Calculated properties

At the MACE-MPA-0 (machine-learned potential) level, CoCuRh4O8 (F-43m) shows a volume of 11.4 Å³/atom.

According to PBE, Mn2GaB2 (Cmmm) has a volume of 9.3 Å³/atom.

According to MACE-MPA-0 (machine-learned potential), coesite (SiO2) (-1.5% biaxial strain parallel to (001)) has a lowest optical phonon at the zone centre (negative if imaginary) of 79.83 cm⁻¹.

At the PET-MAD-S 1.6 (machine-learned potential) level, ordered In0.25Al0.5Ga0.25As0.75Sb0.25 (Cm) (Cm site ordering, fraction of unlike pairs = 46%) shows an energy relative to the Cm order with 54% unlike pairs of 0.656 meV/atom.

According to r2SCAN, tetragonal SrZrO3 (I4/mcm) has a calculated smallest direct gap of 4.273 eV.

According to PBEsol, HfSn3O8 (P-4m2) has a volume of 11.3 Å³/atom.

According to EAM (force field), Ni2AgCu3 (Pm) has a lowest optical phonon at the zone centre (negative if imaginary) of 44.76 cm⁻¹.

At the AM05 level, Li2RhScO4 (P-3m1) shows a mean electron mass of 1.04 m_e.